DFT results

With GW (G0W0@PBE), we obtain for NaOH (sodium hydroxide) in P4/nmm a calculated VBM–CBM gap of 6.32 eV.

Calculations on SD-Li2PNO2 (ε_biax = +3% in the (010) plane, all other strains zero) with PBEsol yield an average nearest-neighbor distance of 1.716 Å, a min. P–1NN distance of 1.565 Å and a distance from P to its farthest first-shell neighbor of 1.652 Å.